DFT results

Q: What does GGA-PBEsol give for RuZrCaSrO6 (No. 47)?
A: The E_f is -2.58 eV per atom.

Task: estimate the AM05 result for GaCuOTe (No. 160) (pressure: 2 GPa).
Answer: DOS within ~0.2 eV of EF 0.390 states/eV per atom

Task: estimate the GGA-PBE result for Nb2LiKO6 (No. 146) ((0001) biaxial strain, ε = -3%).
Answer: calculated direct band gap 4.079 eV

Task: estimate the PET-OMat-S (machine-learned potential) result for Al2Zn2Cs (No. 139).
Answer: E_f 0.21 eV per atom